DFT results

PBE0 predicts that Cs<sub>2</sub>LaF<sub>5</sub> in Pnma (remark: the crystal is unstable) has a reaction energy for HF release by water vapor of 0.88 eV per HF.